First-principles data

AuY₈Ge₅ in I4̄, As substituting for Ge (site 1 of 2), sublattice concentration 1/10 by rev-vdW-DF2 => density of states within about 0.4 eV of the Fermi level 0.595 states/eV per atom
Cu₅Au₂Pd₄ in C2/m, (100) face, 19.2 Å slab by EAM (force field) => surface energy 1.7 J/m²